When Ca$_2$FeZnN [P4/mmm] is calculated with r2SCAN, the magnetization M is 0.00 μB/atom. When Fe$_2$Ni$_2$Ir [C2/m] is calculated with r2SCAN, the magnetization M is 1.65 μB/atom. We ran r2SCAN+U on Sr$_4$MgFe$_3$O$_{12}$ [Im$\bar{3}$m] and found that its magnetization M is 0.56 μB/atom. We ran r2SCAN+U on K3Fe(PO4)2 [P-3m1] and found that its magnetization M is 0.00 μB/atom. When La$_3$Co$_3$In [Cmcm] is calculated with r2SCAN, the magnetization M is 0.00 μB/atom. We ran r2SCAN on Ni$_2$PdPt$_2$ [C2/m] and found that its magnetization M is 0.58 μB/atom. We ran r2SCAN on Fe$_4$Rh [I4/mmm] and found that its magnetization M is 2.45 μB/atom. Measurements on Fe0.8Rh0.2 (alloy) find a saturation moment per atom of 2.42 μB. When AmZr7O16 [P1] is calculated with r2SCAN, the magnetization M is 0.21 μB/atom.